When the (100) surface of Pd5Se [C2/m] (7.7 Å film) is calculated with DFT-r2SCAN, the electron work function is 4.91 eV.
When a (110)-oriented surface of Ti2MnFe [P4/mmm] (4.1 Å thick) is calculated with DFT-r2SCAN (remark: doubtful), the average DOS within approximately ±0.2 eV of the Fermi level is 0.993 states/eV per atom, the spin polarization near the Fermi level is -40.16 % and the largest atomic spin magnetic moment is 3.266 μB.
We ran HSEsol on a (001)-oriented surface of Mg8PdAu2 [Immm] (18.7 Å thick) and found that its computed energy gap is 0.00 eV.
We ran DFT (LDA) on MgRhSb [F-43m] (remark: doubtful: it includes the strain energy of another functional's geometry) and found that its formation enthalpy is -0.52 eV per atom.
We ran r2SCAN+rVV10 on a substitutional Se impurity at the Al site (Se_Al) in tialite (Al2TiO5) (1 out of 12) and found that its net μ_spin per cell is 1 μB and its largest atomic spin magnetic moment is 0.344 μB.
We ran DFT-r2SCAN on a neutral Ni vacancy defect (Vac_Ni) (site 1 of 3) in WNi7 [P-6m2] (24-atom simulation cell) (remark: doubtful: the average over energy may be far from the value at the Fermi level itself, and can even change the other way) and found that its average DOS within approximately ±0.4 eV of the Fermi level is 1.179 states/eV per atom.
We ran TM on a (100)-oriented surface of SrPt2GaAl [I-4m2] (10.5 Å thick) and found that its electron work function is 3.68 eV.
In experiments on bulk Te (hexagonal, P3121), the band gap is 0.34 eV. When a (0001)-oriented surface of Te [P3_121] (7.9 Å thick) is calculated with DFT-HSE06, the computed energy gap is 0.00 eV.
We ran PET-OMat-S (machine-learned potential) on a substitutional Se impurity at the C site (Se_C) (site 2 of 2) in Hf8C3N2 [C2/m] (1 out of 6) and found that its energy of substitution is 2.46 eV.
We ran DFT-r2SCAN on a (11-20)-oriented surface of ordered YTe0.5S0.5 [P6_3/mmc] (4.0 Å thick) and found that its computed energy gap is 0.00 eV.
When a (001) film of MnAl2Ge (about 8 Å thick (on the ordered crystal's own axes), with Ga for the outermost Al) is calculated with DFT-HSE06 (remark: doubtful), the electron work function is 4.15 eV.
When a (10-10)-oriented surface of BaNi2Si [P6_3/mmc] (13.9 Å thick) is calculated with DFT-r2SCAN, the average DOS within approximately ±0.2 eV of the Fermi level is 0.719 states/eV per atom.
We ran DFT-HSE06 on a neutral O vacancy defect (Vac_O) (site 8 of 8) in ordered Cd2Sn2.5Ge0.5O8 [P-1] (26-atom simulation cell) and found that its computed largest spacing between adjacent energy levels near the Fermi level is 1.879 eV and its computed E_gap (HOMO-LUMO) is 1.879 eV.
We ran DFT-r2SCAN on a (010)-oriented surface of Ni2GaS3 [Cc] (5.4 Å thick) and found that its surface formation energy is 0.68 J/m².
When Ta4GaC3 [P6_3/mmc] is calculated with DFT-PBEsol, the B_0 is 255 GPa.
We ran DFT-r2SCAN on a (110)-oriented film of Sr2CaMg3 (film thickness ~9 Å, plane indexed on the ordered lattice, Ba replacing the outermost Ca atoms) and found that its average DOS within approximately ±0.2 eV of the Fermi level is 1.042 states/eV per atom.
We ran DFT-HSE06 on the (10-10) surface of YPo [Fm-3m] (5.1 Å film) and found that its EA is 3.08 eV.
We ran r2SCAN+SOC on Li3SbNi2O6 [C2/m] and found that its magnetic moment per atom is 0.33 μB/atom.
When a neutral O vacancy (site 1 of 2) in CsRbLa2O4 [P-6m2] (32-atom cell, from the pure elements) is calculated with MACE-MPA-0 (machine-learned potential), the defect formation enthalpy ΔH_f is 6.03 eV.
We ran vdW-DF3-opt2 on neutral Au on the Pt site (Au_Pt) in PtAu [P6_3/mmc] (48-atom supercell, Pt-rich conditions) (remark: doubtful: it includes the strain energy of another functional's geometry) and found that its defect formation enthalpy ΔH_f is -0.10 eV.
We ran HISS on a (10-10)-oriented surface of CoPdSb2 [P-3m1] (13.7 Å thick) and found that its electron work function is 4.83 eV.
We ran HSE03 on ordered SrCaSi0.5Ge0.5 [Imma] and found that its computed energy gap is 0.72 eV.
When a substitutional Cl impurity at the Br site (Cl_Br) in AuSe6Br2 [P-1] (1 out of 6) is calculated with DFT (LDA) (remark: doubtful: the average over energy may be far from the value at the Fermi level itself, and can even change the other way), the average DOS within approximately ±0.4 eV of the Fermi level is 0.320 states/eV per atom.
When neutral Ti on the Mo site (Ti_Mo) in Ti4MoSi3 [Cmmm] (32-atom simulation cell, with respect to the elemental phases) is calculated with DFT-PBEsol, the defect formation enthalpy ΔH_f is -0.18 eV.
When Cu substituting for Si in HfPtSi [Pnma] (1 in 8) is calculated with DFT-r2SCAN, the unit-cell edge length a is 6.541 Å, the lattice constant b is 3.891 Å, the cell parameter along the c axis is 7.554 Å, the average distance from the dopant site to its 9 nearest neighbors is 2.654 Å and the lattice volume change on a per-atom basis is 0.147 %.
When a (100)-oriented surface of Ti2Ag [I4/mmm] (4.4 Å thick) is calculated with BEEF-vdW, the average DOS within approximately ±0.2 eV of the Fermi level is 1.752 states/eV per atom.
When LiLuS2 [I4_1/amd] is calculated with DFT-PBEsol (remark: without LO-TO splitting), the highest Γ-point phonon frequency is 297 cm⁻¹.
When a (010)-oriented surface of Hf3P [Cmcm] (5.1 Å thick) is calculated with DFT-HSE06, the computed energy gap is 0.00 eV.
When TiNbMo4Ru2 [R-3m] is calculated with PET-MAD-S 1.6 (machine-learned potential), the cell volume per atom is 15.4 Å³ per atom.
We ran DFT-PBEsol on Ir5Al6 [C2/m] and found that its average DOS within approximately ±0.4 eV of the Fermi level is 0.257 states/eV per atom.
When a (010)-oriented surface of NaNiO2 [P2_1/c] (13.5 Å thick) is calculated with DFT-PBEsol, the surface formation energy is 1.08 J/m².
We ran r2SCAN+SOC on As substituting for Te (site 1 of 3) in Sc4STe5 [P-1] (1 in 15) (remark: doubtful: it includes the strain energy of another functional's geometry) and found that its energy of substitution is 0.71 eV.